surface reaction Rh(CH2CHCH)(CO)2_ads → Rh(CO)2_ads + CH2CHCH_ads over Rh(111) by r2SCAN+rVV10//rev-vdW-DF2 (remark: the same calculation in rev-vdW-DF2 missed its lab check; DFT didn't follow the whole path; the slab's lower magnetic state isn't used) => activation barrier from the adsorbed reactant 0.66 eV
Al3V(110) surface (I4/mmm), outer planes as cut: AlV/Al2/AlV/Al2 at depths of 0.0/1.3/2.7/4.0 Å, axes: 3.8 × 3.8 × 8.3 Å by rev-vdW-DF2 (remark: not checked against measurements) => surface energy (at mid-range chemical potentials) 2.5 J/m2, surface energy (Al-poor limit) 2.4 J/m2, surface energy (Al-rich limit) 2.7 J/m2
the aqueous equilibrium [Au(H2O)2]⁺ + C5H7O2⁻ ⇌ [Au(C5H7O2)(H2O)] + H2O, ligand, in any protonation state: acetylacetonate by PBE0-D3(BJ)/SMD//B3LYP-D4 with 12 explicit outer waters (remark: the same calculation in ωB97M-V/SMD missed its lab check; the method's mean absolute error on like measurements is 2.2 log units) => log10 of the binding constant at 25 °C 12.3
substitutional P on one Al site 2.9 Å below the Al-terminated NiAl(100) surface by BEEF-vdW on rescaled rev-vdW-DF2 geometries (remark: the same calculation in rev-vdW-DF2 missed its lab check on pure metals; the clean slab may be magnetic) => substitution energy (P taken from gaseous PH3 minus 3/2 H2, Al returned to solid Al) 1.19 eV